We ran WC on SrMgO4 (space group C2) and found that its m_e* is 1.25 m₀.